First-principles data

Calculations on C on N's site next to Li on Al's site in wurtzite AlN [P63mc] (charge -2, spin 1/2, about C3v symmetry, nucleus: Al with 4 N at 1.90 to 1.94 Å, 2.8 Å from the atom with the most spin) with HSE06 yield a quadrupole coupling eQVzz/h of ²⁷Al of 5.28 MHz, a field-gradient asymmetry η of 0.00, a net spin on the atom (in its Voronoi cell) of 0.012 electrons, a net s spin on the atom (in its PAW sphere) of -0.001 electrons, a net p spin on the atom (in its PAW sphere) of -0.001 electrons and a net d spin on the atom (in its PAW sphere) of 0.002 electrons.
Calculations on Ru on Al's site in alpha-Al2O3 [R-3c] (charge +1, spin 1, about C1 symmetry, nucleus: Al with 6 O at 1.83 to 2.00 Å, 2.85 Å from the atom with the most spin) with HSE06 yield a quadrupole coupling eQVzz/h of ²⁷Al of -2.40 MHz, a field-gradient asymmetry η of 0.26, a net spin on the atom (in its Voronoi cell) of 0.001 electrons and a net s spin on the atom (in its PAW sphere) of 0.001 electrons.